First-principles data

InP by LDA+SOC => calculated band gap 0.55 eV; vs experimental value: band gap 1.35 eV (300 K)
Br3Li6N (P-3m1, trigonal) by DD-RSH-CAM => calculated band gap 3.99 eV